First-principles data

crystal  system  theory  remark  equilibrium charge state with EF = E_VBM of In0.5Ga0.5As [e]  charge state with the lowest formation energy for EF at the CBM of In0.5Ga0.5As [e]
threefold-coordinated As with a dangling bond (bonded to one Al, one Ga and one In) near the interface of Al₂O₃ on As-terminated (001) In₀.₅Ga₀.₅As  1.1 Å into the In0.5Ga0.5As from interface 1, the upper As-terminated (001) face of In0.5Ga0.5As against Al2O3  TASK  one site in one model; shallow levels aren't counted  1  -1